Computed values

With r2SCAN+U, we obtain for NaCu(SO4)F (space group C2/c) a largest atomic moment of 0.77 μB, a magnetisation of 0.00 T and a lead of parallel spins over the best other order of -16 meV per magnetic atom.

With r2SCAN+rVV10, we obtain for zinc-blende copper(I) chloride (space group F-43m) a net magnetic moment of 0.00 μB/atom.

Calculations on GaSiO3 (space group P-31m) with r²SCAN yield a density of 4.24 g/cm³, an energy above competing phases of 59 meV/atom and a cohesive energy of 5.67 eV/atom.

Calculations on magnesium cyanamide (MgCN2) (space group R-3m) with derived from the RPA on the volume (on r2SCAN's orbitals) yield a density by the RPA of 2.46 g/cm³.